Computed values

| formula | symmetry | case | theory | remark | 4th shortest P–As interatomic distance [Å] | spring constant along the line from phosphorus to the 4th closest arsenic atom [eV/Å²] |
|---|---|---|---|---|---|---|
| zincblende GaAs | F-43m | interstitial P (P_i), charge state -1 | DFT-PBEsol | from a small supercell, whose images affect the defect strongly | 3.22 | 0.7 |